* Rb2NaBeF6 (Fm-3m, no. 225): DFT-PBEsol volume 14 Å³ per atom
* Sr3CaS3O (P4/mmm, no. 123): DFT-HSE06 computed band gap 3.3 eV
* WV2Si6 (C222, no. 21): DFT-PBEsol elastic Debye temperature 700.8 K
* MgAg2SiS4 (P-42m, no. 111): DFT-PBEsol energy of formation -0.6 eV per atom
* Sc2SnSi3O11 (P1, no. 1): rVV10 mean electron mass 0.78 electron masses
* BaSn3Pd (I4mm, no. 107): DFT-r2SCAN resistivity from phonons at 300 K (in the basal plane) 17.46 μΩ cm, resistivity from phonons at 300 K (along c) 28.16 μΩ cm, electron-phonon coupling constant λ 0.355, electrons' mean free path at 300 K 10.53 nm
* Fe3GaSi2 (P6/mmm, no. 191), -0.8% biaxial strain parallel to (0001): PBEsol+DMFT largest lasting moment of a d shell in the paramagnet 1.041 μB, largest instantaneous moment of a d shell 1.918 μB, mass enhancement of the quasiparticles 2.669
* NbCoPd (Imm2, no. 44): DFT-PBEsol (remark: without LO-TO splitting) top optical phonon 233 cm⁻¹
* Li2TlAlSe4 (I-4), -2% biaxial strain in the (001) plane: DFT-r2SCAN (remark: without LO-TO splitting) top optical phonon 380 cm⁻¹
* Cu2GeS2Se (Imm2, no. 44): DFT-HSE06 energy of formation -0.4 eV per atom
* Pd3Au (Cmmm, no. 65): r2SCAN+SOC volume 16 Å³ per atom
* Mg2Ga2O5 (R3m): DFT-r2SCAN energy of formation -2.4 eV per atom
* VPd2Al (Fm-3m, no. 225): SCAN+rVV10 (remark: not the ground state) energy of formation -0.6 eV per atom
* Zn3TeS2 (I212121, no. 24), (001) biaxial strain, ε∥ = +3%, ε⊥ = 0: DFT-PBEsol mean in-plane stress, positive in tension 4.152 GPa
* ScAlN2 (R-3m, no. 166), external pressure of 12 GPa: DFT-r2SCAN change in volume -4.492 %
* gamma-titanium monoaluminide, +3.6% [001]/[110] shear strain: WC (remark: without LO-TO splitting) top optical phonon 322 cm⁻¹
* AgAlO2 (P63/mmc), +3% uniaxial strain along [0001]: DFT-PBEsol lowest optical phonon at the zone centre (negative if imaginary) 59.89 cm⁻¹, mean electronic relative permittivity 6.125, long-wavelength refractive index (mean over directions) 2.475, birefringence (extraordinary less ordinary index) -0.058
* MgYGaO4 (Imma, no. 74): DFT (LDA) mean electron mass 0.31 electron masses
* TiSnPtSe6 (P3m1), +2.4% biaxial strain in the (0001) plane: optB88-vdW volume 24 Å³ per atom
* Ta5Mo (P4/mmm, no. 123): DFT-HSE06 density of states within about 0.2 eV of the Fermi level 0.988 states/eV per atom
* HfTiRu2 (Fm-3m), +1.2% biaxial strain in the (001) plane: mBEEF computed band gap 0.0 eV
* BaSr3Mg2As2P2 (Cm): DFT-PBEsol mean electron mass 0.39 electron masses
* V2W3C5 (Amm2, no. 38): MACE-MPA-0 (machine-learned potential) lowest optical phonon at the zone centre (negative if imaginary) 120.5 cm⁻¹
* HfSnS3Se (Pm, no. 6): HSE06+D3(BJ) computed band gap 0.5 eV